First-principles data

B diffusing interstitially in Nb1 Si2 (P6222) (along the fastest diffusion direction, in the (001) plane) was studied in r²SCAN+rVV10 + harmonic transition-state theory on rescaled r²SCAN geometries and vibrations (remark: not checked against measurements), where its log10 of the diffusivity in m²/s (100 °C) equals -36.0, its log10 of the diffusivity in m²/s (400 °C) equals -22.5, its log10 of the diffusivity in m²/s (800 °C) equals -16.2, its activation energy of diffusion (Arrhenius slope at 400 °C) equals 2.25 eV and its log10 of the diffusion prefactor D0 in m²/s (400 °C) equals -5.7.

Within HSE, a complex of a Si-for-Ga substitution and a missing Ga atom in zinc blende GaP (charge 0, spin 1, about Cs symmetry, nucleus: P with 4 Ga at 2.36 to 2.39 Å, 3.85 Å from the atom with the most spin, mean of 2 alike) (remark: the isotropic part lacks core polarization) is found to have an isotropic ³¹P hyperfine coupling a of 20.5 MHz and an axial ³¹P hyperfine coupling b (A∥ = a + 2b) of 7.92 MHz.

Within DD-r²SCAN, an Al-on-N antisite defect in w-AlN (μ_tot(q = -1) = 1 μB, μ_tot(q = -2) = 0 μB) is found to have a transition level above valence band (-1/-2) of 5.28 eV and a transition level below conduction band (-1/-2) of 1.37 eV.

an N dangling bond (backed by two Ga and one Al) near the interface of Si3N4 on the polar faces of Al0.25Ga0.75N (1.0 Å into the Al0.25Ga0.75N from interface 2, the N face, (000-1), of Al0.25Ga0.75N against Si3N4, total charge 0, reaction: N-H → bare N + H on a nearby anion) was studied in RPBE (remark: one path at one site in one model; the bonds that change differ from those named; not checked against measurements), where its forward barrier equals 0.53 eV, its reverse barrier equals 1.33 eV and its reaction energy (final less initial state) equals -0.81 eV.

the reaction AlCl3* → AlCl2* + Cl* on Al/Co-terminated CoAl(110) precovered with 6.6 Cl per nm² (0.91 nm² cell) was studied in harmonic transition-state theory on RPBE//rev-vdW-DF2 (remark: the layer rearranges into a higher form than its reference, and a lower one may exist; an adsorbed state may be short-lived; the saddle has no imaginary mode on a rigid slab; may be too fast, as any rise to the separated fragments isn't counted; the reactant is unbound in this method, so this means little), where its log10 of the forward rate constant in s⁻¹ (200 °C) equals 4.4, its log10 of the forward rate constant in s⁻¹ (300 °C) equals 5.8 and its log10 of the forward rate constant in s⁻¹ (400 °C) equals 6.8.

Within r²SCAN with half a core hole, an O atom (neighbours Ga at 1.85 Å (which has 4 O), In at 2.06 Å (4 O), Zn at 2.06 Å (4 O); 3.37 Å from the defect) at an O vacancy (charge +2; the missing O was bonded to 1 In, 1 Ga and 1 Zn; nearest metals Ga at 2.0 Å, Zn at 2.3 Å, In at 2.8 Å, Ga at 3.1 Å and Zn at 3.1 Å) in amorphous In-Ga-Zn oxide (In:Ga:Zn = 1:4:1) (1 eV broadening, energy scale calibrated to ZnO's measured peak) (remark: not checked against measurements; a learned potential made the glass; includes a lasting rearrangement of the glass) is found to have a peak cross-section of the O K-edge absorption (1st of 3 peaks) of 1.06 Mb, a peak cross-section of the O K-edge absorption (2nd of 3 peaks) of 0.96 Mb and a peak cross-section of the O K-edge absorption (3rd of 3 peaks) of 0.60 Mb.

Within optB88-vdW//rev-vdW-DF2, the reaction AlBrI* → AlI* + Br* on Al-terminated D023-ZrAl3(110) (remark: this method puts whole depositions too far uphill) is found to have a reaction energy (each species adsorbed separately) of 0.10 eV.

An F atom (in FS; bonded to S) of reacted SF4 (split into FS (on Ti) and 3 × F (on Ti)) on clean TiN(100) (surface concentration Γ = 0.86 nm⁻²) was studied in r²SCAN ΔSCF on r²SCAN+rVV10 geometries (remark: not checked against measurements; other products may be lower), where its core-level F 1s binding-energy shift (relative to F bonded to S in gaseous SF4, a mean over 4 such atoms, after adding the adsorbate-free surface's work function) equals -6.58 eV, its initial-state part of the F 1s shift (relative to F bonded to S in gaseous SF4, a mean over 4 such atoms, after adding the adsorbate-free surface's work function) equals -3.30 eV and its final-state (screening) part of the F 1s shift (relative to F bonded to S in gaseous SF4, a mean over 4 such atoms, after adding the adsorbate-free surface's work function) equals -3.28 eV.

Within RPBE on r²SCAN geometries, Pd migration by the vacancy mechanism in Ru2Al3 (I4/mmm) (on Ru's site, paired with a vacancy of Ru) (remark: not checked against measurements; an upper bound; activation energies built on it missed their lab check) is found to have a migration barrier (within the (001) plane) of 3.08 eV, a upper bound on the migration barrier (in all three dimensions) of 6.22 eV and a top of the highest hop in which the guest moves (above the lowest guest-vacancy pair) of 2.33 eV.

Rh migration by the vacancy mechanism in Ta (Im-3m) (on Ta's site, paired with a vacancy of Ta) was studied in r²SCAN, where its Bader charge of Rh (in the lowest state) equals -1.59 e, its magnetic moment of Rh (in the lowest state) equals 0 μB, its relaxation volume (in the lowest state) equals -13.2 Å³ and its shortest Rh-Ta distance (in the lowest state) equals 2.81 Å.

a free-standing (111) film of 6 cation layers cut from polar orthorhombic (Pca21) Hf0.5Zr0.5O2 (polar axis c, Hf and Zr in alternate planes, with 1 × (OH⁻ added on the positive face and H⁺ added on the negative face), doped with 1 Ge for Hf per 45 Å² cell, dopants in the outermost cation layer at the polarization's negative face) was studied in r²SCAN+rVV10 (remark: not checked against measurements; includes a lasting rearrangement of the host), where its solution energy (taking up rutile GeO2 and giving off monoclinic HfO2) equals 0.525 eV per Ge.

Ga-substituted polar orthorhombic Hf0.25Zr0.75O2 with Ga on 12.5% of cation sites and 3.12% of the O sites vacant to compensate it (fully relaxed (zero stress), one Zr21Hf7Ga4O62 SQS realization, single ferroelectric domain, Voigt axes 1 ∥ long lattice vector and 3 ∥ P counted from fluorite) was studied in r²SCAN+rVV10 (remark: not checked against measurements; the polar phase is strongly distorted; uncertain, as one strain is very soft), where its piezoelectric constant d33 equals -2.1 pm/V, its piezoelectric constant d31 equals 0.8 pm/V, its piezoelectric constant d32 equals -5.1 pm/V, its piezoelectric constant d15 equals -1.5 pm/V and its piezoelectric constant d24 equals 15.4 pm/V.

a single tantalum adatom at the B-type step edge, with its triangular microfacet, on magnesium (0001) was studied in r²SCAN+rVV10 (remark: this method missed its lab check on metal adatoms; one such structure, met by chance), where its adsorption energy from the free atom, once it has entered or rearranged the surface equals -5.435 eV.

the gas-phase ion-pair formation e⁻ + CrO2(OiPr)2 → CrO(OiPr)2⁺ + O⁻ + e⁻ was studied in PBE0-D3(BJ)//ωB97X-D3(BJ) (remark: not checked against measurements; the double hybrid and the other functionals disagree), where its thermochemical threshold energy at 0 K equals 10.86 eV.

A Ga atom (bonded to 4 O; 2.90 Å from the defect) at an O vacancy (charge +2; the missing O was bonded to 1 In and 2 Ga; nearest metals Ga at 2.2 Å, In at 2.3 Å, Ga at 2.7 Å, Ga at 2.9 Å and Ga at 3.3 Å) in a-InGaO (In:Ga = 1:5) was studied in LAK on r²SCAN geometries (remark: such values missed their lab check; a learned potential made the glass), where its quadrupole coupling C_Q of ⁷¹Ga equals 27.7 MHz.

Within HSE, an Ag-for-Y substitution in Al3 N4 Y1 (Cm) (atomically ordered alloy) is found to have a distance from the Ag atom to its nearest neighbour, N (charge +2) of 2.05 Å, a displacement of the Ag atom from the lattice site (charge +2) of 0.71 Å, a distance from the Ag atom to its nearest neighbour, N (charge 0) of 2.10 Å, a displacement of the Ag atom from the lattice site (charge 0) of 0.11 Å, a distance from the Ag atom to its nearest neighbour, N (charge -1) of 2.12 Å and a displacement of the Ag atom from the lattice site (charge -1) of 0.12 Å.

Within PBE0-D3(BJ)//ωB97X-D3(BJ), the gas-phase dissociative ionization e⁻ + SnCl2(NMe2) → SnCl2 + NMe2⁺ (rearranged) + 2 e⁻ (remark: not checked against measurements) is found to have a thermochemical threshold energy at 0 K of 6.94 eV.

Within r²SCAN+rVV10, the reaction HF(g) → F(surface) + 1/2 H2(g) on clean W(100) surface after uptake of 10.0 F atoms/nm² (0.80 nm^2 surface supercell) (remark: this method missed its lab check; r2SCAN+rVV10's magnetism here may be an artefact) is found to have a mean reaction energy (from zero up to this coverage) of -1.95 eV.

Within LAK on r²SCAN geometries, an O atom (bonded to 2 In, 1 Ga and 1 Zn at 1.89 to 2.27 Å) in amorphous In-Ga-Zn oxide (In:Ga:Zn = 1:2:1) (defect-free, quenched sample 6) (remark: such values missed their lab check; a learned potential made the glass) is found to have a quadrupole coupling C_Q of ¹⁷O of 1.39 MHz.

Within optB88-vdW on rev-vdW-DF2 geometries, an ordered monolayer of the phosphonic acid C18H39O3P (R-PO(OH)2 → RPO3* + H2, R = octadecyl) on bare Co(0001) surface (3.17 molecules per square nanometre, with 1 in the computational cell) (remark: not checked against measurements; uncertain by about 0.2 μB) is found to have a change in the ferromagnetic slab's spin moment on coating of 0.2 μB per molecule.

Within r²SCAN, an O atom (of a hydroxyl; neighbours Ga at 1.87 Å (which has 4 O), Ga at 1.96 Å (6 O); H at 0.976 Å; 0.98 Å from the defect) at interstitial H (charge +1; as a hydroxyl; nearest metals Ga at 2.4 Å, Ga at 2.5 Å, In at 3.0 Å, Ga at 3.2 Å and Ga at 3.3 Å) in a-InGaO (In:Ga = 1:2) (remark: such values missed their lab check; a learned potential made the glass; includes a lasting rearrangement of the glass) is found to have a quadrupole coupling C_Q of ¹⁷O of 6.78 MHz and a field-gradient asymmetry η of 0.70.

A gain peak (mostly the O-H stretch of hydrogen-bonded OH bonded to Si; the lower in wavenumber of 2 such) in the infrared difference spectrum (after less before, reacting groups only, field normal to the surface, 20 cm-1 line width) of the step Ge-O-H* + Hf(NMe2)4 → Ge-O-Hf(NMe2)3* + HNMe2 (earlier: GeCl4 binds at O-H and loses Cl as HCl, then H2O replaces the grafted group's Cl with OH, releasing HCl (three times)) on hydroxylated α-cristobalite SiO2(101) (single silanols, 4.9 OH/nm²) (supercell cross-section 1.6 nm²) was studied in r²SCAN+rVV10 (remark: not checked against measurements; the product may have lower forms), where its infrared intensity gained (per cell, as that of one line of the same height) equals 300 km/mol.

An interstitial Ir atom in beta-Si3N4 (P63/m) (charge +3, atom: N with 3 Si at 1.78 to 1.82 Å and 1 Ir at 2.27 Å, 2.3 Å from the defect) was studied in HSE06 ΔSCF on r²SCAN geometries (remark: such values missed their lab check), where its core-level N 1s binding-energy shift (relative to the same site in the perfect crystal) equals 2.59 eV and its core-level N 1s binding-energy shift (relative to the mean over N's sites in the perfect crystal) equals 2.69 eV.

Within rev-vdW-DF2, CF2C(O)CHC(CF)O(ads) → CC(O)CHC(CF2)O(ads) + F(ads) on Al/Cu-terminated η2-CuAl(001) in the b < c < a axis setting (remark: not checked against measurements) is found to have a reaction energy (each species adsorbed separately) of -2.48 eV.

Within binary-encounter-Bethe (BEB) theory on G0W0 levels//ωB97X-D3(BJ), gaseous AsH2(vinyl) (name: vinylarsine) (remark: not checked against measurements) is found to have an electron energy at the peak of the ionization cross section of 64 eV.

A C atom (bonded to H, 2 C and Zr; one of 5 alike) of intact adsorbed ZrCp(NMe2)3 on clean Cu(111) surface (surface concentration Γ = 0.67 nm⁻²) was studied in r²SCAN ΔSCF on r²SCAN+rVV10 geometries (remark: its lab check passed, but had no case like this; a charge-transfer final state, so the main line may lie higher), where its core-level C 1s binding energy (from the Fermi level, calibrated to one measured line) equals 285.27 eV.

Within ωB97X-D3(BJ), the gas-phase reaction Hf(CH3O)3Cp + SiH(OSiH3)3 → Hf(Si(OSiH3)3)(CH3O)3 + CpH (second reactant: a molecular model of a hydride; surface modeled: silica) (remark: another of the model's groups binds in the highest saddle, which may lie too low) is found to have an activation entropy at 298 K and 1 bar (from separated reactants, singlet path) of -221.5 J/(mol K) and a zero-point contribution to the activation enthalpy (from separated reactants, singlet path) of 7.0 kJ/mol.

A B-for-Se substitution in ordered ZnSe0.25S0.75 (P-43m) (ordered alloy, at the chemical-potential limit that minimizes the defect formation energy, μ_B = -0.04 eV and μ_Se = -1.7 eV referenced to the elements) was studied in r²SCAN with HSE06 band edges (remark: not checked against measurements), where its formation energy with Fermi level in mid gap equals 4.10 eV.

Within r²SCAN, Mg on In's site next to Si on In's site in zinc-blende InP (F-43m) (charge 0, Cs symmetry, local vibrational mode: the highest of 12 found about its light atoms, mainly a stretch of P-Si) (remark: further local modes may be missing) is found to have a share of the mode's kinetic energy (on the defect's Si) of 0.60, a share of the mode's kinetic energy (on a P 2.28 Å from the defect's Si) of 0.28, a share of the mode's kinetic energy (on a P 2.31 Å from the defect's Si) of 0.07 and an angle of the motion from a ⟨111⟩ direction (for the defect's Si) of 13 degrees.

the aqueous Hf(OH)3-OHf(OH)3 + HF reaction (Hf–O cleavage, HfO2 cluster model) (6 additional explicit waters, etchant concentration 1 mol/L, via initial coordination of the entering group to the metal) was studied in ωB97M-V/SMD//B3LYP-D4 (remark: this method missed its lab check; includes the metal's uptake of water; the metal may hold too few waters; forms with a further bridge, which can be much lower, were left out), where its Gibbs energy of the reactant complex relative to the separated reactants (25 °C) equals -133.8 kJ/mol, its Gibbs energy of the first transition state relative to the separated reactants (Hf-F forms, 25 °C) equals -107.9 kJ/mol, its Gibbs energy of the intermediate relative to the separated reactants (with the bond whole and a new group other than water on the metal, 25 °C) equals -172.0 kJ/mol, its Gibbs energy of the second transition state relative to the separated reactants (Hf-O breaks, 25 °C) equals -119.0 kJ/mol and its Gibbs energy of the product complex relative to the separated reactants (25 °C) equals -154.6 kJ/mol.

substitutionally Ga-doped w-CdS (P6₃mc), Ga_Cd at 2.78% site fraction of the Cd sublattice, 5.5×10²⁰ cm⁻³ (periodically arranged neutral impurities, cell dimensions from r2SCAN+rVV10 for the undoped crystal, no spin-orbit interaction) was studied in HSE06 on r²SCAN geometries (remark: not checked against measurements), where its Fermi level above the conduction band edge (undoped host with as many electrons in jellium) equals 0.972 eV.

An O atom (bonded to Mo, and to Y of the surface) of intact adsorbed MoO2Cl2 on bare bixbyite Y2O3(111) (coverage 0.52 per nm²) was studied in PBEsol ΔSCF on r²SCAN+rVV10 geometries (remark: its lab check passed, but had no case like this; partly dissociated, with a bond stretched by over 18%; at best metastable, as a reacted form is lower; less sure, as electrons probably drifted into a level that the hole pulls down), where its core-level O 1s binding energy (from the vacuum level of the adsorbate-free surface, calibrated to one measured line) equals 535.91 eV and its core-level O 1s binding-energy shift (relative to the substrate's own line) equals 1.87 eV.